Calculated properties

[r2SCAN] Na4Y2ScInS8 (C2/m), +1% biaxial strain in the (100) plane: theoretical electronic band gap = 1.65 eV
[HSE06+D3] ordered HfSe1.25S0.75 (Pm), Pm order with 54% unlike pairs: theoretical electronic band gap = 1.09 eV